Calculated properties

| Compound | Space group | Functional | Remark | E_f [eV atom⁻¹] |
|---|---|---|---|---|
| VRuCoGa | F-43m | HSE06 | doubtful: it includes the strain energy of another functional's geometry | -0.5 |